AgAlS2 (P3m1), -0.5% biaxial strain in the (10-10) plane | r2SCAN (remark: without LO-TO splitting) | highest phonon wavenumber at q = 0 (without LO–TO splitting): 447 1/cm
ordered Sn₀.₃₇₅Ge₀.₂₅Si₀.₃₇₅ (P3m1, #156), at 2 GPa | GFN1-xTB (tight binding) (remark: without LO-TO splitting) | highest phonon wavenumber at q = 0 (without LO–TO splitting): 382 1/cm